Compound	Symmetry	Theory	Hill-averaged shear modulus GH [GPa]	E_VRH [GPa]	c11 [GPa]	c12 [GPa]	c13 [GPa]	c33 [GPa]
HfLu₂MgO₆	R-3, rhombohedral	PET-OMAD-S (machine-learned potential)	84.30	207.1	282.9	116.2	34.82	230.2
LaSc₄	I4/m, tetragonal	PET-MAD-S 1.6 (machine-learned potential)	17.64	46.31	61.11	27.84	36.26	48.24